Formula & Space group & Method & Formation energy [eV per atom] \\
\hline
ordered Ga$_{0.5}$Al$_{0.5}$P$_{0.25}$As$_{0.75}$ & Cm, monoclinic & PET-OMat-S (machine-learned potential) & -0.43 \\